monoclinic Al3ScN4 [Cm] by PET-OMat-S (machine-learned potential) → volume 11.6 Å3/atom
orthorhombic MoWO4 [Cmmm] by MACE-MPA-0 (machine-learned potential) (remark: doubtful: it relaxed to a cell whose proportions differ from the given one's by over 8%) → lowest optical-branch frequency at the BZ center (negative for an imaginary mode) 126.1 1/cm
cubic Cu4Br3Cl [Pm-3m] by PBE → volume 19.2 Å3/atom
monoclinic Ge8SSe7 [Cm], +2.4% biaxial strain in (001), no Poisson relaxation by HSE06@PBE → calculated lowest direct bandgap 1.580 eV